Calculated properties

[DFT-r2SCAN] Cu1 Mg1 Si1 [C2/m]: colour CIELAB (L*) = 77, colour CIELAB (a*) = 1, colour CIELAB (b*) = -2, colour CIELAB (C*) = 3
[DFT-r2SCAN] Ag1 Mg4 Y1 [P-62m]: colour CIELAB (L*) = 85, colour CIELAB (a*) = -1, colour CIELAB (b*) = 5, colour CIELAB (C*) = 5
[DFT-r2SCAN] LaMgZn [Pmma]: colour CIELAB (L*) = 86, colour CIELAB (a*) = -1, colour CIELAB (b*) = 5, colour CIELAB (C*) = 5
[DFT-r2SCAN] As1 C2 Nb4 Sn1 [P-6m2]: colour CIELAB (L*) = 77, colour CIELAB (a*) = -3, colour CIELAB (b*) = 6, colour CIELAB (C*) = 7
[DFT-r2SCAN] Ir1 La1 Sr1 [P21/m]: colour CIELAB (L*) = 68, colour CIELAB (a*) = 1, colour CIELAB (b*) = -1, colour CIELAB (C*) = 1
[DFT-r2SCAN] Al1 Ga2 La1 [Cmcm]: colour CIELAB (L*) = 84, colour CIELAB (a*) = 1, colour CIELAB (b*) = 4, colour CIELAB (C*) = 4
[DFT-r2SCAN] Y2PtSi3 [P6/mmm]: colour CIELAB (L*) = 76, colour CIELAB (a*) = 0.00, colour CIELAB (b*) = 4, colour CIELAB (C*) = 4
[DFT-r2SCAN] Mg1 Pd4 Sn1 [C2/m]: colour CIELAB (L*) = 79, colour CIELAB (a*) = 1, colour CIELAB (b*) = 10, colour CIELAB (C*) = 10
[DFT-r2SCAN] Ag1 As1 Sr1 [P-62m]: colour CIELAB (L*) = 68, colour CIELAB (a*) = -1, colour CIELAB (b*) = -8, colour CIELAB (C*) = 8
[DFT-r2SCAN] Ba2 In6 Mg1 [P-3m1]: colour CIELAB (L*) = 84, colour CIELAB (a*) = -1, colour CIELAB (b*) = 3, colour CIELAB (C*) = 3
[DFT-r2SCAN] HfTaTc2 [Fm-3m]: colour CIELAB (L*) = 77, colour CIELAB (a*) = -3, colour CIELAB (b*) = -6, colour CIELAB (C*) = 6
[DFT-r2SCAN] Cu2InSn [Amm2]: colour CIELAB (L*) = 90, colour CIELAB (a*) = -2, colour CIELAB (b*) = 2, colour CIELAB (C*) = 3